DFT results

At the r2SCAN level, a neutral C vacancy (V_C) in Zr3Al3C5 in P63/mmc, No. 194 (4f position, fractional coordinates 1/3, 2/3, 0.05, carbon-rich environment) shows an E_f of 2.08 eV.

According to r2SCAN+rVV10, a neutral Te vacancy (V_Te) in ordered Hg0.8Zn0.2Te in R3m, No. 160 (3a position, fractional coordinates 0, 0, 0.95, tellurium-rich environment) (remark: ends as Hg on Te's site beside a vacancy of Hg) has an E_f of 1.24 eV.

At the r2SCAN level, a neutral Se vacancy (V_Se) in PdSe in P42/m, No. 84 (μ_Se at the Se-rich limit) shows an E_f of 2.96 eV.

According to r2SCAN, a neutral Pt vacancy in Pt7Cu in Fm-3m (site 4a at 0 0 0, Pt-rich) has an E_f of 0.93 eV.